| Formula | System | Theory | Remark | Distance from the Mo solute to the nearest Si atom [Å] | Distance from the Mo solute to the nearest Ta atom [Å] | Distance from the Mo solute to the nearest Co atom [Å] | QTAIM charge of the Mo solute [e] | Voronoi volume of the Mo solute [Å3] |
|---|---|---|---|---|---|---|---|---|
| Mo substituting for Co at the coincidence interface of Si-terminated CoSi2(111) with Ta-terminated WC-type TaN(0001) | most stable site, one solute atom per 0.86 nm², matched at 7:12 surface cells, rotated by 10.9°, TaN strained by -2.2% and -2.2% | r²SCAN | an idealized interface, with no sites tried inside the TaN | 2.45 | 2.73 | 3.20 | 0.08 | 14.8 |